C54-titanium disilicide, V_Ti-mediated In_Ti diffusion, path: the lowest for long-range travel along one line / DFT-PBEsol (remark: a rival form or path lies close; not checked against measurements) / lowest principal value of the migration dipole tensor, P_saddle − ⟨P_ground⟩ with the ground state averaged over its orientations (positive when it dilates the lattice) -1.1 eV / middle eigenvalue of ΔP = P_saddle − ⟨P_ground state⟩, with ⟨ ⟩ the average over orientations (positive for lattice expansion) 9.1 eV / largest principal value of the saddle-point elastic dipole tensor relative to the orientationally averaged ground-state dipole tensor (positive for lattice expansion) 16.6 eV
4H-silicon carbide, interstitial cobalt diffusion, path: the lowest for long-range travel within one plane, charge 0 / DFT-PBEsol (remark: the supercell may bias an open shell's anisotropy; not checked against measurements) / lowest principal value of the migration dipole tensor, P_saddle − ⟨P_ground⟩ with the ground state averaged over its orientations (positive when it dilates the lattice) 1.2 eV / middle eigenvalue of ΔP = P_saddle − ⟨P_ground state⟩, with ⟨ ⟩ the average over orientations (positive for lattice expansion) 7.1 eV / largest principal value of the saddle-point elastic dipole tensor relative to the orientationally averaged ground-state dipole tensor (positive for lattice expansion) 14.6 eV